Simulation summary

Crystal; Symmetry; Theory; Result
monoclinic Rb2KInF6; -; r2SCAN meta-GGA; elastic constant (C46) 2.4 GPa
Sc2NiGa; P4/mmm; r2SCAN meta-GGA; bulk modulus 99 GPa